Formula	Case	Method	Remark	Reaction energy at infinite separation of the adsorbed species [eV]
Al(N(CH₃)₂)(Me-amd) dissociation to Al(N(CH₃)₂) + Me-amd on CoAl(110) (Al/Co-terminated, all species adsorbed)	Me-amd: N,N'-dimethylacetamidinate	r²SCAN+rVV10//rev-vdW-DF2	this method puts whole depositions too far uphill; the slab's lower magnetic state isn't used	0.00
the reaction Ti(NH)I* → TiNI* + H* on N/Ti-terminated TiN(100)	-	rev-vdW-DF2	this method puts whole depositions too far uphill	0.94